Cd3Pb4S5Te2 in Cm, chlorine dopant on a sulfur site (Cl_S) (site 2 of 5), 20% Cl substitution / r2SCAN / lattice parameter a 18.75 Å / unit-cell edge length b 4.085 Å / lattice parameter c 10.75 Å / average nearest-neighbor distance at the 6-coordinate dopant site 3.242 Å / relative variation of the volume per atom 3.275 %
AgNiRu2 in Cmmm / r2SCAN / lattice parameter a 5.134 Å / unit-cell edge length b 8.090 Å / lattice parameter c 2.635 Å